Computed values

- Cd5OS4 (space group I-4): r2SCAN+rVV10 calculated lowest direct bandgap 1.07 eV
- Ca3ScPd4 (space group P4/mmm): r²SCAN magnetic moment per atom 0.00 μ_B/atom
- Mg2Zr5O12 (space group P-1): DD-r2SCANH with spin-orbit coupling Eg^dir − Eg (DD-r2SCANH) 0.07 eV
- CuMn4GaS8 (space group No. 216), temperature: 300: Boltzmann equation in PET-OMat, on a structure that the potential relaxed and DFT didn't direction-averaged lattice thermal conductivity at room temperature from the phonon BTE with a machine-learning interatomic potential 9.50 W/(m·K), κph at room temperature along the most thermally conductive direction, from the BTE using a machine learning potential (MLP) 9.50 W/(m·K), phonon thermal conductivity κph in the direction where it is lowest, from the Boltzmann equation with an ML potential at room temperature 9.50 W/(m·K), max-to-min anisotropy ratio of the phonon thermal conductivity at room temperature from BTE calculations with a machine-learned force field 1.00, direction-averaged LTC in the isotopically pure limit at room temperature (MLP-based phonon BTE) 9.54 W/(m·K), phonon ⟨Γ/ω⟩ at room temperature (MLIP, BTE) 1.10 %